Calculated properties

(0001)-oriented hexagonal La2O3 with a hydroxylated surface carrying 10.0 OH sites per nm², Hf atom (in C9H24HfN3; bonded to 3 N, and to 2 O of the surface) of the adsorbed product of the step O-H* + Hf(NEtMe)4 → O-Hf(NEtMe)3* + HNEtMe, coverage 0.83 per nm² by r2SCAN+rVV10 (remark: one of several forms of this termination; the surface is metastable, as it has a lower form; the product may have lower forms) -> d_min(Hf–N) 2.09 Å, longest Hf-N bond distance 2.15 Å, closest Hf–O contact distance to the surface 1.94 Å, length of the longest bond from hafnium to surface oxygen 2.19 Å, height along the surface normal, measured from the adsorbate-free slab's topmost heavy atom 1.5 Å